1. amorphous In-Ga-Zn oxide (In:Ga:Zn = 1:4:1), Ga atom (bonded to 4 O; 3.21 Å from the defect) at an O vacancy (charge +2; the missing O was bonded to 1 Ga and 2 Zn; nearest metals Ga at 2.2 Å, Zn at 2.4 Å, Zn at 2.6 Å, Ga at 3.2 Å and Ga at 3.5 Å): r²SCAN (remark: not checked against measurements; a learned potential made the glass; includes a lasting rearrangement of the glass; without the cell's charged background, about 0.2 eV higher per unit of positive charge; with the core hole its sign may differ) initial-state Ga 1s binding-energy shift (relative to its element's mean in the defect-free film) 0.14 eV, initial-state Ga 1s binding-energy shift (relative to the same atom without the defect) 0.13 eV